Simulation summary

Compound & Space group & Method & Result \\
\hline
Nb7Ru & I4/mmm & PET-OMat-S (machine-learned potential) & shear modulus (Hill average) 38.88 GPa; Young's modulus (Hill average) 109.2 GPa; elastic constant C11 237.2 GPa; elastic constant C12 189.3 GPa; elastic constant C13 141.7 GPa; elastic constant C33 279.9 GPa \\
Ag$_4$Hg$_2$I$_4$SSe & #8 & PET-OMat-S (machine-learned potential) & shear modulus (Hill average) 6.09 GPa; Young's modulus (Hill average) 16.46 GPa; highest zone-centre vibration of the computed cell 306.2 cm⁻¹; energy of mixing from Ag2HgSI2 and Ag2HgSeI2 in the Cmc21 structure 0.360 meV/atom; Poisson's ratio (Hill average) 0.351; longitudinal speed of sound in a polycrystal 2.114 km/s \\
CdMg$_2$Se$_5$Zn$_2$ & #44 & MACE-MPA-0 (machine-learned potential) & shear modulus (Hill average) 18.92 GPa; Young's modulus (Hill average) 50.13 GPa; Poisson's ratio (Hill average) 0.325; longitudinal speed of sound in a polycrystal 4.103 km/s; transverse speed of sound in a polycrystal 2.090 km/s; elastic Debye temperature 234.4 K \\
Co2Al3 & R-3m & MACE-MPA-0 (machine-learned potential) & shear modulus (Hill average) 55.41 GPa; Young's modulus (Hill average) 145.4 GPa; elastic constant C11 196.0 GPa; elastic constant C12 94.00 GPa; elastic constant C13 73.42 GPa; elastic constant C33 295.7 GPa \\
Ga$_7$N$_4$P$_3$ & #160 & PET-OMAD-S (machine-learned potential) & shear modulus (Hill average) 57.06 GPa; Young's modulus (Hill average) 147.1 GPa; elastic constant C11 188.8 GPa; elastic constant C12 74.20 GPa; elastic constant C13 66.81 GPa; elastic constant C33 257.1 GPa \\
As$_8$Cd$_4$GeSn$_3$ & #5 & PET-MAD-S 1.6 (machine-learned potential) & shear modulus (Hill average) 23.82 GPa; Young's modulus (Hill average) 62.49 GPa; highest zone-centre vibration of the computed cell 239.2 cm⁻¹; energy of mixing from CdSnAs2 and CdGeAs2 in the I-42d structure 5.209 meV/atom; Poisson's ratio (Hill average) 0.312; longitudinal speed of sound in a polycrystal 3.958 km/s \\
HfNb2N & P4/nmm & PET-MAD-S 1.6 (machine-learned potential) & shear modulus (Hill average) 57.18 GPa; Young's modulus (Hill average) 153.4 GPa; elastic constant C11 270.6 GPa; elastic constant C12 110.6 GPa; elastic constant C13 119.2 GPa; elastic constant C33 220.4 GPa \\
C$_3$Hf$_2$Ta$_2$ & #12 & PET-OMAD-S (machine-learned potential) & shear modulus (Hill average) 153.7 GPa; Young's modulus (Hill average) 374.3 GPa; Poisson's ratio (Hill average) 0.218; longitudinal speed of sound in a polycrystal 5.575 km/s; transverse speed of sound in a polycrystal 3.349 km/s; elastic Debye temperature 468.2 K \\
ordered Al$_{0.75}$In$_{0.25}$N & #38 & DFT (PBEsol) & shear modulus (Hill average) 78.84 GPa; Young's modulus (Hill average) 204.9 GPa; energy of mixing from AlN and InN in the P42/mnm structure 68.62 meV/atom; Poisson's ratio (Hill average) 0.300; Vickers hardness (empirical estimate) 11.90 GPa; longitudinal speed of sound in a polycrystal 7.997 km/s \\
Ag$_2$As$_2$Cs$_3$K & #6 & HSE06 hybrid DFT & shear modulus (Hill average) 6.61 GPa; Young's modulus (Hill average) 17.55 GPa; Poisson's ratio (Hill average) 0.327; longitudinal speed of sound in a polycrystal 2.363 km/s; transverse speed of sound in a polycrystal 1.197 km/s; elastic Debye temperature 120.8 K \\
Ni$_2$Si$_4$Zr$_3$ & #12 & SevenNet-l3i5 (machine-learned potential) & shear modulus (Hill average) 63.71 GPa; Young's modulus (Hill average) 168.6 GPa; Poisson's ratio (Hill average) 0.323; longitudinal speed of sound in a polycrystal 6.383 km/s; transverse speed of sound in a polycrystal 3.265 km/s; elastic Debye temperature 436.4 K \\
Cd$_2$PSb$_3$Sn$_2$ & #5 & DFT (PBEsol) & shear modulus (Hill average) 20.35 GPa; Young's modulus (Hill average) 53.36 GPa; Poisson's ratio (Hill average) 0.311; longitudinal speed of sound in a polycrystal 3.633 km/s; transverse speed of sound in a polycrystal 1.903 km/s; elastic Debye temperature 200.2 K \\